crystal; system; theory; remark; initial-state In 1s binding-energy shift (relative to its element's mean in the defect-free film) [eV]; initial-state In 1s binding-energy shift (relative to the same atom without the defect) [eV]
amorphous In-Zn-O with In:Zn = 1:1; "In atom (bonded to 5 O; 2.51 Å from the defect) at an O vacancy with one H 4.2 Å away (charge +1; as H on metal; the missing O was bonded to 3 In and 1 Zn; the metals nearest to the vacant site are In at 2.0 Å, In at 2.3 Å, In at 2.5 Å, Zn at 2.6 Å and Zn at 2.6 Å)"; r2SCAN meta-GGA; "not checked against measurements; a learned potential made the glass; without the cell's charged background, about 0.2 eV higher per unit of positive charge; with the core hole its sign may differ"; 0.34; 0.14
amorphous In-Ga oxide (In:Ga = 2:1); "In atom (bonded to 5 O and 1 H; to 6 O without the defect; 1.90 Å from the defect) at interstitial H (charge -1; as H on metal; nearest metals Ga at 1.7 Å, In at 1.9 Å, Ga at 3.0 Å, In at 3.2 Å and In at 3.4 Å)"; r2SCAN meta-GGA; "not checked against measurements; a learned potential made the glass; the structure isn't a minimum in HSE06; usually not the lowest form at this charge; without the cell's charged background, about 0.2 eV higher per unit of positive charge; with the core hole its sign may differ"; 0.07; -0.38
amorphous InGaZnO4 of low density (5.53 g/cm³); "In atom (with a share of the trapped electrons; neighbours O at 2.18, 2.20, 2.29, 2.33 and 2.41 Å; nearest metal In at 3.11 Å; 1.89 Å from the defect) at an O vacancy with one H 2.6 Å away (charge -1; as H on metal; the missing O was bonded to 2 In and 1 Zn; the metals nearest to the vacant site are In at 1.5 Å, In at 1.9 Å, Zn at 3.3 Å, Zn at 3.4 Å and Zn at 3.5 Å)"; r2SCAN meta-GGA; "not checked against measurements; a learned potential made the glass; the structure isn't a minimum in HSE06; metals trap two of the electrons, and in HSE06 such forms are almost never as stable as charge +1; without the cell's charged background, about 0.2 eV higher per unit of positive charge; with the core hole its sign may differ"; 0.66; 0.85
amorphous mixed oxide of indium, gallium and zinc in the atomic proportions 3:2:1; "In atom (bonded to 6 O; 3.65 Å from the defect) (the lower in shift of 2 such) at interstitial H (charge -1; as H on metal; nearest metals Ga at 1.6 Å, Ga at 2.9 Å, In at 3.0 Å, Zn at 3.5 Å and Ga at 3.5 Å)"; r2SCAN meta-GGA; "not checked against measurements; a learned potential made the glass; usually not the lowest form at this charge; without the cell's charged background, about 0.2 eV higher per unit of positive charge; with the core hole its sign may differ"; -0.35; -0.14
amorphous In-Ga-O with In:Ga = 1:2; "In atom (bonded to 7 O; 3.53 Å from the defect) at an O vacancy (charge 0; the missing O was bonded to 2 Ga; nearest metals Ga at 1.6 Å, Ga at 1.7 Å, Ga at 2.6 Å, In at 3.3 Å and In at 3.5 Å)"; r2SCAN meta-GGA; "not checked against measurements; a learned potential made the glass; with the core hole its sign may differ"; -0.17; -0.06
amorphous In-Ga-Zn oxide (In:Ga:Zn = 3:1:1); "In atom (bonded to 5 O; 2.61 Å from the defect) at an O vacancy holding two H (charge +2; as one H on metal and a hydroxyl; the missing O was bonded to 3 In and 1 Zn; nearest metals In at 2.1 Å, In at 2.2 Å, Zn at 2.7 Å, In at 2.7 Å and Zn at 2.9 Å)"; r2SCAN meta-GGA; "not checked against measurements; a learned potential made the glass; without the cell's charged background, about 0.2 eV higher per unit of positive charge; with the core hole its sign may differ"; 0.32; 0.01
amorphous In-Zn-O with In:Zn = 5:1; "In atom (bonded to 5 O and 1 H; to 5 O without the defect; 1.88 Å from the defect) at interstitial H (charge -1; as H on metal; nearest metals In at 1.9 Å, In at 1.9 Å, In at 3.1 Å, In at 3.3 Å and Zn at 3.4 Å)"; r2SCAN meta-GGA; "not checked against measurements; a learned potential made the glass; usually not the lowest form at this charge; without the cell's charged background, about 0.2 eV higher per unit of positive charge; with the core hole its sign may differ"; -0.69; -0.46
amorphous In-Ga oxide (In:Ga = 1:5); "In atom (bonded to 6 O; 2.71 Å from the defect) at interstitial H (charge +1; as a hydroxyl; nearest metals Ga at 2.5 Å, Ga at 2.6 Å, In at 2.7 Å, Ga at 3.2 Å and Ga at 3.4 Å)"; r2SCAN meta-GGA; "not checked against measurements; a learned potential made the glass; includes a lasting rearrangement of the glass; without the cell's charged background, about 0.2 eV higher per unit of positive charge; with the core hole its sign may differ"; 0.03; 0.22